crystal; space group; system; theory; remark; substitutional energy [eV]
BaH5O3Br; P4/nmm, No. 129; point defect Te(Br), substitution level 1/4; HSE06+D3(BJ); doubtful: it includes the strain energy of another functional's geometry; 3.59